- O/Ir(111) (ε = +1%): HSE06 (free layers: 2, k points: 12, layers: 4) O adsorption energy at 1/4 ML -1.74 eV, change in work function at 1/4 ML 0.22 eV